HSE06 on r²SCAN geometries run on a-InGaZnO4 obtained at a quenching rate of 3 K ps⁻¹, Ga atom (bonded to 5 O; to 4 O without the defect; 3.99 Å from the defect) at interstitial H (charge -1; as H on metal; nearest metals In at 1.9 Å, Zn at 1.9 Å, Zn at 2.5 Å, In at 3.2 Å and In at 3.3 Å) (remark: such values missed their lab check; a learned potential made the glass; usually not the lowest form at this charge; includes a lasting rearrangement of the glass) finished: quadrupole coupling C_Q of ⁷¹Ga = 10.9 MHz